First-principles data

r2SCAN+rVV10 run on SiSe (space group Cmc21) finished: total magnetic moment per atom = 0.00 μB/atom